According to r2SCAN, NbV2Ga4 (I4/mmm) has a mean Bader basin volume (Nb) of 16.7 Å³, a mean Bader basin volume (V) of 11.3 Å³ and a mean Bader basin volume (Ga) of 16.4 Å³. At the r2SCAN level, Ba2SrPt (Pnna, no. 52) shows a mean Bader basin volume (Ba) of 46.2 Å³, a mean Bader basin volume (Sr) of 49.6 Å³ and a mean Bader basin volume (Pt) of 52.2 Å³. According to r2SCAN, BaMg2AuGe (I4mm, no. 107) has a mean Bader basin volume (Ba) of 27.6 Å³, a mean Bader basin volume (Mg) of 8.0 Å³, a mean Bader basin volume (Au) of 41.3 Å³ and a mean Bader basin volume (Ge) of 39.7 Å³. At the r2SCAN level, Y2Mn5Co12 (R-3m, no. 166) shows a mean Bader basin volume (Y) of 14.6 Å³, a mean Bader basin volume (Mn) of 11.8 Å³ and a mean Bader basin volume (Co) of 14.0 Å³. According to r2SCAN+rVV10, C9H8CuN4O3 (P-1, no. 2) has a mean Bader basin volume (Cu) of 9.3 Å³, a mean Bader basin volume (C) of 10.0 Å³, a mean Bader basin volume (O) of 14.4 Å³, a mean Bader basin volume (N) of 15.8 Å³ and a mean Bader basin volume (H) of 6.0 Å³. At the r2SCAN level, La2CoCuC (P4/mmm) shows a mean Bader basin volume (La) of 22.8 Å³, a mean Bader basin volume (Co) of 18.0 Å³, a mean Bader basin volume (Cu) of 25.5 Å³ and a mean Bader basin volume (C) of 13.3 Å³. According to r2SCAN+rVV10, AuSn2As3 (Cc, no. 9) has a mean Bader basin volume (Au) of 27.7 Å³, a mean Bader basin volume (Sn) of 25.7 Å³ and a mean Bader basin volume (As) of 27.9 Å³. According to r2SCAN, KGeTaS5 (P-1, no. 2) has a mean Bader basin volume (K) of 23.5 Å³, a mean Bader basin volume (Ge) of 12.5 Å³, a mean Bader basin volume (Ta) of 12.2 Å³ and a mean Bader basin volume (S) of 30.8 Å³. At the r2SCAN+rVV10 level, Sb(SeO3)F (P21/m) shows a mean Bader basin volume (Sb) of 18.4 Å³, a mean Bader basin volume (Se) of 17.4 Å³, a mean Bader basin volume (O) of 15.4 Å³ and a mean Bader basin volume (F) of 15.0 Å³. At the r2SCAN level, Zn2(BO3)(OH) (P2_1, no. 4) shows a mean Bader basin volume (Zn) of 11.1 Å³, a mean Bader basin volume (H) of 2.1 Å³, a mean Bader basin volume (B) of 1.7 Å³ and a mean Bader basin volume (O) of 16.6 Å³. At the r2SCAN+rVV10 level, CoMnSe4 (P2/m) shows a mean Bader basin volume (Co) of 10.2 Å³, a mean Bader basin volume (Mn) of 10.1 Å³ and a mean Bader basin volume (Se) of 23.8 Å³. According to r2SCAN+U, Na2TiF5 (P2_1/c, no. 14) has a mean Bader basin volume (Na) of 8.4 Å³, a mean Bader basin volume (Ti) of 8.1 Å³ and a mean Bader basin volume (F) of 15.9 Å³. At the r2SCAN+rVV10 level, Tl2LaAcSe4 (P2/m, no. 10) shows a mean Bader basin volume (Tl) of 32.6 Å³, a mean Bader basin volume (La) of 22.6 Å³, a mean Bader basin volume (Ac) of 25.8 Å³ and a mean Bader basin volume (Se) of 37.1 Å³. At the r2SCAN+rVV10 level, CaLuAuTe3 (P2_1/m, no. 11) shows a mean Bader basin volume (Ca) of 14.9 Å³, a mean Bader basin volume (Lu) of 15.3 Å³, a mean Bader basin volume (Au) of 23.7 Å³ and a mean Bader basin volume (Te) of 38.9 Å³. According to r2SCAN, Co2Pd (I4/mmm, no. 139) has a mean Bader basin volume (Co) of 10.9 Å³ and a mean Bader basin volume (Pd) of 15.9 Å³. According to r2SCAN+rVV10, RbBiMgTe3 (P21/m) has a mean Bader basin volume (Rb) of 30.0 Å³, a mean Bader basin volume (Bi) of 26.9 Å³, a mean Bader basin volume (Mg) of 7.3 Å³ and a mean Bader basin volume (Te) of 51.6 Å³.